shorted FeCAP made of (001)-oriented Pca21 HfO₂ and Mo(110) electrodes, 8 cation planes thick, bcc Mo strained to fit the film, abrupt single-domain model, polarization counted from cubic fluorite, with 1/2 O added for each outermost cation at its top interface, polarized toward the top interface / r2SCAN+rVV10 (remark: not checked against measurements; includes any change in the interface's reconstruction) / ΔE vs. stoichiometric interface (ref. O₂, 0 K, no correction) -4.38 eV per O added
a-In-Zn-O (cation ratio In:Zn = 5:1), In atom (with a share of the trapped electrons; neighbours O at 2.10, 2.13, 2.17 and 2.22 Å; nearest metal Zn at 2.98 Å; 1.97 Å from the defect) at an O vacancy (charge 0; the missing O was bonded to 3 In and 1 Zn; nearest metals In at 2.0 Å, In at 2.2 Å, In at 2.5 Å, Zn at 3.3 Å and In at 3.5 Å) / r2SCAN meta-GGA (remark: not checked against measurements; a learned potential made the glass; it may ionize in a larger cell; with the core hole its sign may differ) / initial-state chemical shift of the In 1s binding energy from its mean in the defect-free film 0.33 eV / In 1s binding energy shift without final-state effects, relative to the same atom in the absence of the defect 0.33 eV
bulk crystalline PbF₂ in Fm-3m, etch reaction PbF2(s) + 2 PMe3(g) → PbF2(PMe3)2(g) / RPBE//r2SCAN+rVV10 (remark: only r2SCAN+rVV10 has a lab check's verdict) / net reaction energy per atom removed 0.63 eV
α-aluminium oxide, Ga(Al)-Cl(O), charge -1, atom: Al with 5 O at 1.80 to 2.01 Å and 1 Cl at 2.16 Å, 2.2 Å from the defect / PBEsol ΔSCF on r2SCAN geometries (remark: such values missed their lab check, which had only other elements) / binding-energy shift of the Al 2p photoemission peak from its position in the defect-free material -0.62 eV
amorphous In-Ga-Zn oxide (In:Ga:Zn = 5:1:6), O atom (bonded to 1 In, 1 Ga and 1 Zn; to 2 In, 1 Ga and 1 Zn without the defect; 3.28 Å from the defect) at an O vacancy with one H 3.3 Å away (charge -1; as H on metal; the missing O was bonded to 2 In and 2 Zn; the metals nearest to the vacant site are In at 1.6 Å, Zn at 1.8 Å, Zn at 2.0 Å, Zn at 2.3 Å and Zn at 3.6 Å) / r2SCAN meta-GGA (remark: not checked against measurements; a learned potential made the glass; it may ionize in a larger cell; metals trap two of the electrons, and in HSE06 such forms are almost never as stable as charge +1; without the cell's charged background, about 0.2 eV higher per unit of positive charge; with the core hole its sign may differ) / initial-state chemical shift of the O 1s binding energy from its mean in the defect-free film -0.38 eV / O 1s binding energy shift without final-state effects, relative to the same atom in the absence of the defect -0.49 eV
LaF₃(0001) slab, ligand transfer F* + SiBr(CH3)3 → Br* + SiF(CH3)3, which hands Br to a top La atom (originally bonded to 9 F), 1.33 nm² supercell / RPBE//r2SCAN+rVV10 (remark: not checked against measurements) / energy of the most stable bound state found, relative to the separated reactants -0.20 eV / energy of the separated products relative to the most strongly bound state found -0.12 eV
pristine bixbyite Y₂O₃(111) surface, reaction Y* + In(CH3)3(g) → [1 In in Y's place]* + Y(CH3)3(g) at a top Y atom (originally bonded to 5 O), 1.94 nm² supercell / r2SCAN+rVV10 (remark: not checked against measurements) / reaction energy of the conversion 5.08 eV
OH/H-terminated AlN(101̄0) (one OH on each surface Al, one H on each surface N), band of the rock of CH3 bonded to Si (mixed with the bend of OH bonded to Al; the higher in wavenumber of 2 such; 4 modes per cell) at the reacting site after the step O-H* + SiMe3(NMe2) → O-SiMe3* + HNMe2, 0.9 nm² surface cell / rev-vdW-DF2 (remark: not checked against measurements; the product may have lower forms) / IR intensity per cell with the field normal to the surface 37 km/mol
cubic diamond (carbon), Hf(C), charge +1, spin 1/2, about Cs symmetry, nucleus: C with 4 C at 1.48 to 1.57 Å, 3.28 Å from the atom with the most spin, mean of 2 alike / r2SCAN on HSE06 geometries / spin density integrated over the atom's Voronoi cell 0.005 electrons
amorphous multicomponent oxide with In, Ga and Zn cations in a mole ratio of 1:3:6, Ga atom (bonded to 4 O; to 5 O without the defect; 2.38 Å from the defect) at an O vacancy holding one H (charge +1; as H on metal; the missing O was bonded to 1 In, 1 Ga and 2 Zn; nearest metals Zn at 1.9 Å, Zn at 2.0 Å, Ga at 2.4 Å, In at 2.4 Å and Zn at 2.9 Å) / r2SCAN meta-GGA (remark: not checked against measurements; a learned potential made the glass; without the cell's charged background, about 0.2 eV higher per unit of positive charge; with the core hole its sign may differ) / initial-state chemical shift of the Ga 1s binding energy from its mean in the defect-free film 0.23 eV / Ga 1s binding energy shift without final-state effects, relative to the same atom in the absence of the defect 0.30 eV
Zn₂SnO₄ (P₄₁₂₂) with Mo at 1.5×10²¹ cm⁻³ on 6.25% of Zn sites, periodically repeated neutral dopants, site with 6 O neighbors, r2SCAN lattice constants of the pristine host, no SOC / LAK on r2SCAN geometries (remark: the same calculation in HSE06 missed its lab check) / Fermi energy EF above the valence-band maximum (VBM) 3.673 eV / doping-induced increase in optical bandgap 1.394 eV / electron optical mass 0.486 m0 / unscreened Drude plasma energy 2.09 eV
step in which adsorbed TiCl₄ and adsorbed H react to give adsorbed TiCl₃ and adsorbed HCl on Si/Ti-terminated Ti₅Si₃(0001) / RPBE//rev-vdW-DF2 (remark: the program warned about an electronic state; a much lower path may exist; the path's real top is probably higher; only an estimate, as no saddle converged) / transition-state energy relative to the separately adsorbed reactants 2.55 eV